{"compound": "Sb2Se5 (antimony(V) selenide)", "space_group": "No. 12", "system": "on the lattice of As2Se5", "method": "BEEF-vdW", "electronic density of states near the Fermi level (within about 0.2 eV) [states/eV per atom]": 0.151}
{"compound": "GaRu4Sc2Tl", "space_group": "No. 123", "method": "AM05", "electronic density of states near the Fermi level (within about 0.2 eV) [states/eV per atom]": 1.227}
{"compound": "BiTi", "space_group": "No. 194", "system": "started as NiAs type", "method": "LAK", "electronic density of states near the Fermi level (within about 0.2 eV) [states/eV per atom]": 0.875, "average vF [10⁵ m/s]": 2.397}
{"compound": "Ge2InLa6", "space_group": "No. 189", "method": "PBEsol", "electronic density of states near the Fermi level (within about 0.2 eV) [states/eV per atom]": 1.068, "G_VRH [GPa]": 17.69, "VRH-averaged elastic modulus E [GPa]": 47.66, "elastic modulus C11 [GPa]": 75.89, "elastic modulus C12 [GPa]": 44.20, "elastic modulus C13 [GPa]": 41.27}
{"compound": "RhSiTa4", "space_group": "No. 97", "method": "HSE12s", "electronic density of states near the Fermi level (within about 0.2 eV) [states/eV per atom]": 0.710}
{"compound": "Ag2Zn3Tl3", "space_group": "R32", "method": "OFR2", "electronic density of states near the Fermi level (within about 0.2 eV) [states/eV per atom]": 0.354}
{"compound": "Fe2LaSi", "space_group": "No. 194", "method": "LDA", "electronic density of states near the Fermi level (within about 0.2 eV) [states/eV per atom]": 0.741, "spin polarization near EF [%]": 0.93, "maximum site-projected spin moment [Bohr magnetons]": 1.293}
{"compound": "Mn8Sn", "space_group": "No. 139", "system": "+2% uniaxial strain along [001]", "method": "optB86b-vdW", "electronic density of states near the Fermi level (within about 0.2 eV) [states/eV per atom]": 1.238}
{"compound": "YSc2InN", "space_group": "P4/mmm", "system": "+3% biaxial strain in the (100) plane, other dimensions held", "method": "OFR2", "electronic density of states near the Fermi level (within about 0.2 eV) [states/eV per atom]": 0.528, "elastic strain energy [meV atom⁻¹]": 24.43, "average in-plane stress (tensile positive) [GPa]": 6.643}
{"compound": "CuTe (copper(II) telluride)", "space_group": "No. 136", "method": "LDA", "electronic density of states near the Fermi level (within about 0.2 eV) [states/eV per atom]": 0.894}
{"compound": "InMnNb2", "space_group": "No. 123", "system": "-1.5% biaxial strain in the (001) plane", "method": "WC", "electronic density of states near the Fermi level (within about 0.2 eV) [states/eV per atom]": 0.775, "average vF [10⁵ m/s]": 3.359}
{"compound": "Ga2Al2N3P", "space_group": "Cm", "system": "+2% uniaxial strain along [001], other dimensions held", "method": "optB88-vdW", "electronic density of states near the Fermi level (within about 0.2 eV) [states/eV per atom]": 0.039}
{"compound": "NbSe4V", "space_group": "No. 6", "system": "on the lattice of NbMoSe4", "method": "rVV10", "electronic density of states near the Fermi level (within about 0.2 eV) [states/eV per atom]": 0.437, "spin polarization near EF [%]": -52.99, "G_VRH [GPa]": 22.86, "VRH-averaged elastic modulus E [GPa]": 58.59, "maximum site-projected spin moment [Bohr magnetons]": 1.138, "νH": 0.282}
{"compound": "Fe3C (iron carbide)", "space_group": "No. 167", "system": "spins up-up-down", "method": "AM05", "electronic density of states near the Fermi level (within about 0.2 eV) [states/eV per atom]": 1.250, "spin polarization near EF [%]": 9.59, "maximum site-projected spin moment [Bohr magnetons]": 1.343, "energy relative to the FM-initialized state [meV per Fe atom]": 83.63}
{"compound": "GeHfTa", "space_group": "No. 139", "method": "r2SCAN", "electronic density of states near the Fermi level (within about 0.2 eV) [states/eV per atom]": 0.392}
{"compound": "InTe2", "space_group": "No. 164", "system": "+0.5% biaxial strain in the (10-10) plane", "method": "r2SCAN", "electronic density of states near the Fermi level (within about 0.2 eV) [states/eV per atom]": 0.578, "average vF [10⁵ m/s]": 7.196, "elastic strain energy [meV atom⁻¹]": 0.330, "average in-plane stress (tensile positive) [GPa]": 0.350}
{"compound": "Se2V5", "space_group": "No. 139", "method": "r2SCAN", "electronic density of states near the Fermi level (within about 0.2 eV) [states/eV per atom]": 0.869}
{"compound": "CdNa6Sn2", "space_group": "No. 12", "system": "at 2 GPa", "method": "PBEsol+SOC", "electronic density of states near the Fermi level (within about 0.2 eV) [states/eV per atom]": 0.158}
{"compound": "FeAg2Al3Ga3", "space_group": "P-62m", "method": "PBEsol", "electronic density of states near the Fermi level (within about 0.2 eV) [states/eV per atom]": 0.602}
{"compound": "CrMo2N", "space_group": "No. 194", "method": "WC", "electronic density of states near the Fermi level (within about 0.2 eV) [states/eV per atom]": 1.066, "spin polarization near EF [%]": -13.84, "maximum site-projected spin moment [Bohr magnetons]": 1.046}
{"compound": "TaSe2 (tantalum diselenide)", "space_group": "No. 166", "system": "+0.8% biaxial strain in the (0001) plane", "method": "r²SCAN+D3(BJ)", "electronic density of states near the Fermi level (within about 0.2 eV) [states/eV per atom]": 0.561, "average vF [10⁵ m/s]": 4.842, "elastic strain energy [meV atom⁻¹]": 1.411, "average in-plane stress (tensile positive) [GPa]": 1.242}
{"compound": "Co2Ir3RhW4", "space_group": "No. 5", "method": "LDA", "remark": "doubtful", "electronic density of states near the Fermi level (within about 0.2 eV) [states/eV per atom]": 0.904}
{"compound": "Y2ZrCu6", "space_group": "P6/mmm", "method": "r²SCAN+D3(BJ)-ATM+SOC", "electronic density of states near the Fermi level (within about 0.2 eV) [states/eV per atom]": 0.657}
{"compound": "MoTa4V", "space_group": "No. 38", "method": "r2SCAN", "electronic density of states near the Fermi level (within about 0.2 eV) [states/eV per atom]": 1.192}
{"compound": "MoPSb", "space_group": "No. 36", "system": "-1.6% biaxial strain in the (100) plane", "method": "LDA", "electronic density of states near the Fermi level (within about 0.2 eV) [states/eV per atom]": 0.249}
{"compound": "As4Te3", "space_group": "No. 166", "system": "+0.8% biaxial strain in the (0001) plane", "method": "PBEsol", "electronic density of states near the Fermi level (within about 0.2 eV) [states/eV per atom]": 0.108, "elastic strain energy [meV atom⁻¹]": 1.028, "average in-plane stress (tensile positive) [GPa]": 0.830}
{"compound": "rocksalt hafnium mononitride", "method": "r2SCAN", "electronic density of states near the Fermi level (within about 0.2 eV) [states/eV per atom]": 0.298, "average vF [10⁵ m/s]": 11.05}
{"compound": "YNi2P2", "space_group": "Fddd", "method": "BEEF-vdW", "electronic density of states near the Fermi level (within about 0.2 eV) [states/eV per atom]": 0.380}
{"compound": "IrRu3Zr2", "space_group": "No. 166", "method": "LDA", "remark": "doubtful: the average over energy may be far from the value at the Fermi level itself, and can even change the other way", "electronic density of states near the Fermi level (within about 0.2 eV) [states/eV per atom]": 1.126}
{"compound": "MnIr3Al2", "space_group": "P-3m1", "system": "at 15 GPa", "method": "PBEsol+SOC", "electronic density of states near the Fermi level (within about 0.2 eV) [states/eV per atom]": 0.346, "maximum site-projected spin moment [Bohr magnetons]": 3.287, "maximum absolute site-resolved orbital moment m_orb [Bohr magnetons]": 0.077}
{"compound": "Hf2Mn", "space_group": "No. 139", "system": "on the lattice of Ta2Mn", "method": "HSE06", "electronic density of states near the Fermi level (within about 0.2 eV) [states/eV per atom]": 0.654, "average vF [10⁵ m/s]": 4.783, "G_VRH [GPa]": 97.41, "VRH-averaged elastic modulus E [GPa]": 253.6, "elastic modulus C11 [GPa]": 395.2, "elastic modulus C12 [GPa]": 114.0}
{"compound": "TaCo", "space_group": "Pm-3m", "system": "-2% biaxial strain in the (001) plane", "method": "r²SCAN+SOC", "remark": "not the ground state", "electronic density of states near the Fermi level (within about 0.2 eV) [states/eV per atom]": 0.375, "maximum site-projected spin moment [Bohr magnetons]": 1.634, "maximum absolute site-resolved orbital moment m_orb [Bohr magnetons]": 0.089}